Computed values

DFT (PBEsol) run on Hf/Ti(0001) (single adatom) (remark: the program warned about an electronic state) finished: d(ad–Ti), shortest, most stable site = 2.47 Å, height above the topmost atom of the clean surface at the most stable adsorption site = 1.92 Å, Hirshfeld spin moment (absolute value) of the adsorbed atom at its global-minimum adsorption site = 0.06 μ_B